DFT results

compound  symmetry  case  method  lattice constant a [Å]  lattice constant c [Å]  density [g/cm³]  mean distance to the nearest neighbour [Å]  shortest distance from Si to its first shell of neighbours [Å]  longest distance from Si to its first shell of neighbours [Å]
Sn3Ge2Si7  P3m1  -1% biaxial strain in the (11-20) plane  DFT (r2SCAN)  4.052  19.80  4.086  2.416  2.326  2.584